Computed values

ordered K$_{1.5}$Na$_{1.5}$Bi (11-20) surface (space group P3m1), 5.6 Å thick film / HSE06 / computed smallest direct gap: 0.671 eV